Computed values

When a neutral vacancy on the Rh sublattice in Ni1 Rh1 Zn2 (Fm-3m) (supercell size: 32 atoms, reference: pure elements) is calculated with vdW-DF-C09 (remark: doubtful: it includes the strain energy of another functional's geometry), the formation energy is 1.50 eV.
When Li replacing Mo in orthorhombic molybdenum trioxide (25% Li doping) is calculated with SCAN+rVV10, the net spin magnetic moment per cell is 3 μB and the max. atomic spin moment ms is 0.868 μB.
When B1 N2 Sc1 (P3m1) is calculated with HSE06, the theoretical lowest direct band-gap energy E_dir is 3.423 eV.
We ran r2SCAN+rVV10 on neutral antisite Ta on the Pt sublattice (next to 8 Pt and 4 V) in Pt6 Ta1 V1 (P4/mmm) (periodic cell with 32 atoms) and found that its mean density of states in a window of roughly ±0.4 eV centred on EF is 0.665 states/eV per atom, its DOS spin polarization near EF is 46.04 %, its net spin magnetic moment per cell is 9.817 μB and its max. atomic spin moment ms is 2.134 μB.
We ran r2SCAN on Ru replacing Ge in Heusler MnCo2Ge (substitution level 1/8) and found that its mean density of states in a window of roughly ±0.4 eV centred on EF is 0.370 states/eV per atom, its DOS spin polarization near EF is 60.85 %, its net spin magnetic moment per cell is 44 μB and its max. atomic spin moment ms is 3.303 μB.
We ran PBEsol on the (010) surface of Ti6RuCu5 (Cmm2) (19.6 Å film) and found that its γ_surf is 1.93 J/m^2.
We ran r2SCAN on Na replacing Ga in chalcopyrite copper gallium sulfide (substitution level 1/8) and found that its length of lattice vector a is 5.320 Å, its lattice parameter c is 10.73 Å, its ⟨dNN⟩ (dopant site, 4-fold coordination) is 2.553 Å and its change in cell volume per atom is 2.188 %.
We ran HSE06 on Zn replacing Au in Au2 Bi2 K3 Na1 (Pm) (substitution level 1/8) and found that its theoretical occupied-unoccupied gap is 0.000 eV.